Within harmonic transition-state theory on rev-vdW-DF2, the surface reaction CH$_2$CH(CH$_2$)O_ads → CH$_2$CHCH$_2$_ads + O_ads on single-crystal Ir(100) (remark: this method missed its lab check on barriers) is found to have a log10 of the forward rate constant in s⁻¹ at 200 °C of 7.5, a log10 of the forward rate constant in s⁻¹ at 300 °C of 8.6, a log10 of the forward rate constant in s⁻¹ at 400 °C of 9.4 and a log10 of the reverse rate constant in s⁻¹ at 300 °C, per site at unit coverages of 5.1.
Within harmonic transition-state theory on optB88-vdW//rev-vdW-DF2, the reaction Ru(cyclo[CCHCHCHCH])(Cp)* → Ru(Cp)* + cyclo[CCHCHCHCH]* on Ru(0001) (remark: the same calculation in rev-vdW-DF2 missed its lab check on barriers; an adsorbate's ring lies on the surface, and has nearly left its metal) is found to have a log10 of the forward rate constant in s⁻¹ at 200 °C of 5.1, a log10 of the forward rate constant in s⁻¹ at 300 °C of 6.5 and a log10 of the forward rate constant in s⁻¹ at 400 °C of 7.5.